C15H12BrN3O (#2) was studied in r²SCAN+rVV10, where its calculated Eg equals 2.81 eV.
Mg4GaBi2 (#1) was studied in HSE, where its calculated Eg equals 0.00 eV.
ordered Hg0.4Cd0.4Zn0.2Se (#119) was studied in GW (G₀W₀@HSE06), where its calculated Eg equals 1.06 eV.
Within HSE, Cs3K3CdCl8 (#166) is found to have a calculated Eg of 5.37 eV.